Computed values

[r2SCAN+rVV10] Mg₂Al₂Se₅ (P3̄m1, no. 164) (remark: without LO-TO splitting): highest Γ-point phonon frequency = 480 cm-1
[r2SCAN with independent particles and HSE06's gap, where absorption reaches 1 per μm] SbB₃O₆ (C2, no. 5) (remark: by direct transitions alone, 0.53 eV above the indirect gap): photon energy at α = 1 × 10⁴ cm⁻¹ = 5.85 eV
[r2SCAN+rVV10] ZnCrO4 (Cmcm): magnetic moment = 0.00 μB/atom
[DFT (PBEsol)] Na₃H(OH)₂ (Imm2, no. 44): ΔHf = -1.04 eV atom⁻¹
[linear response in PBEsol] CaHgPb6 (Fm-3m): dimensionless e-ph coupling constant = 0.77
[r2SCAN+rVV10] GaSn2Br5 (P21/c): ΔHf = -0.74 eV atom⁻¹
[PBEsol with the coupling to phonons] Ag₃O (P3̄1m, no. 162): electronic specific heat coefficient γ = 2.02 mJ/(mol K²)
[r2SCAN meta-GGA] RbLiIBr (Cmcm, no. 63): computed smallest valence-to-conduction band separation at the same k-point = 4.60 eV